We ran r2SCAN on Sn₈Ge₁₅RuO₄₈ (space group P1) and found that its density is 5.00 g/cm³.
We ran the study of doping limits (r²SCAN, against HSE06's band edges) on InNb₃O₉ (space group P2₁) and found that its n-type doping limit below the conduction-band bottom is 0.24 eV and its p-type doping limit above the valence-band top is 2.32 eV.
When β-arsenic telluride (space group R3̄m) is calculated with rev-vdW-DF2, the formation energy is -0.01 eV/atom. Experimentally, As2Te3 (C2/m) has a formation enthalpy of -9 kcal/mol, or -0.0781 eV/atom (298 K).
We ran r2SCAN on LaCu₂Sn₂ (space group P4/nmm) and found that its density is 7.79 g/cm³, its energy above competing phases is -22 meV/atom, its cohesive energy is 4.15 eV/atom and its states at Fermi level is 0.36 per eV per atom.
We ran r2SCAN on ruthenium tetraboride (space group Pmmn) and found that its formation energy is -0.09 eV/atom.
When MnCo₄Ge₆ (space group I4̄2m) is calculated with r2SCAN, the volume is 14.4 Å³/atom.
When the (010) surface plane of coesite (silica) is calculated with r2SCAN, the surface energy is 1.52 J/m2. Experimentally, SiO2 (amorphous, fused silica) has a mean surface energy of 0.3 J/m² (approximate, solid-vapour).
When the (213̄2) surface plane of CaGa₅ (space group P6/mmm) is calculated with r²SCAN+rVV10, the work function is 4.01 eV.
When a substitutional copper impurity at the magnesium site (Cu_{Mg}) in alpha-magnesium orthogermanate is calculated with r²SCAN, against HSE06's band edges, the defect's donor level, below the conduction-band bottom is 3.58 eV, the defect's acceptor level, above the valence-band top is 4.20 eV and the defect's deepest level, from the nearer band edge is 1.90 eV.
We ran r2SCAN on LuSn₃ (space group Cmcm) and found that its density is 8.56 g/cm³, its energy above competing phases is 18 meV/atom, its cohesive energy is 3.89 eV/atom and its states at Fermi level is 0.34 per eV per atom.
We ran r²SCAN+rVV10 on the (021) surface plane of PbGa₂Te₄ (space group Cccm) and found that its surface energy is 0.34 J/m2.
When Pr₂Co₁₅Al₂ (space group R3̄m) is calculated with r2SCAN (remark: 4f moments left out), the largest atomic moment is 1.84 μB, the magnetisation is 1.09 T, the size of the spin polarisation at Fermi level is 47 % and the lead of parallel spins over the best other order is 116 meV per magnetic atom.
When Cu₂MoO₄ (space group C2/c) is calculated with the study of doping limits (r²SCAN+rVV10, against HSE06's band edges), the p-type doping limit above the valence-band top is 0.43 eV and the n-type doping limit below the conduction-band bottom is 0.46 eV.
When Ca₃Hg (space group Pnma) is calculated with r²SCAN+rVV10 (remark: the magnetic order is undecided), the net magnetic moment is 0.01 μB/atom.
When Ag₃ScCl₆ (space group R3̄) is calculated with HSE06, the calculated least direct gap is 4.33 eV and the calculated band gap with spin-orbit coupling is 4.23 eV.
We ran r2SCAN on CaAs₂P (space group P1̄) and found that its formation energy is -0.68 eV/atom.
We ran PBEsol on the (0001) surface plane of Zr₅Ga₂C₃ (space group R3̄m) and found that its surface energy is 1.92 J/m2.
When the (021) surface of CaPt3O6 (space group Cmmm) is calculated with r²SCAN+rVV10, the ionization energy is 5.24 eV.
We ran r2SCAN on GdNi2Ga (space group Pmma) and found that its bulk modulus is 103 GPa.
When La₂NiSb₂ (space group P6₃/mmc) (temperature: 1200) is calculated with PET-MAD, by classical dynamics, the mean linear thermal expansion from 300 K to 1200 K in dynamics under a universal potential is 15.5 10⁻⁶/K.
We ran r2SCAN on LiZrGa2 (space group P4/mmm) and found that its shear modulus is 68 GPa and its Young's modulus is 162 GPa.
We ran r²SCAN+rVV10 on barium squarate (space group I4/mcm) and found that its net magnetic moment is 0.00 μB/atom.
When Y₃Fe₂Si₃ (space group Cmcm) (compare: mixture) is calculated with PBEsol, the volume in PBEsol is 17.70 Å³ per atom, the formation energy in PBEsol is -0.733 eV per atom and the largest moment on an atom in PBEsol is 0.00 μB.
We ran r²SCAN+rVV10 on Sc₄SeS₂ (space group R3̄m) and found that its formation energy is -1.76 eV/atom.